According to HSE06, GdCoPbSi$_{2}$ [Aem2, orthorhombic] (external pressure of 10 GPa) has a calculated energy gap of 0.0 eV.
At the HSE06 level, As2Cs4KRb [P-6m2] (same cell size and shape as Cs4RbKSb2) shows a calculated energy gap of 0.3 eV.
According to r²SCAN, NbWCN [P3m1] (at 9 GPa) has a calculated energy gap of 0.0 eV.
At the PBEsol level, Cd$_{2}$Ti$_{2}$SnO$_{8}$ [C2/m, monoclinic] shows a calculated energy gap of 2.5 eV.
At the optB88-vdW level, Re$_{2}$Ti$_{2}$S$_{3}$Te$_{5}$ [P3m1, trigonal] shows a calculated energy gap of 0.0 eV.
According to LDA+SOC, PtCo [R$\bar{3}$m, rhombohedral] (cell parameters taken from PtRu) has a calculated energy gap of 0.0 eV. Experiment gives unstrained PtCo (P4/mmm) a band gap of 0 eV (metallic, no gap).
At the HSE06+D3(BJ) level, Ga3Se2S [P3m1] (at 3 GPa) shows a calculated energy gap of 1.6 eV.
According to DD-r2SCANH, C2H8N6NiS2 [P21/c] has a calculated energy gap of 4.9 eV.